monoclinic C8H12N12 (#14) by r2SCAN+rVV10 -> closest C–H contact distance 1.09 angstrom, nearest-neighbour N–N distance 1.26 angstrom, closest C–N contact distance 1.29 angstrom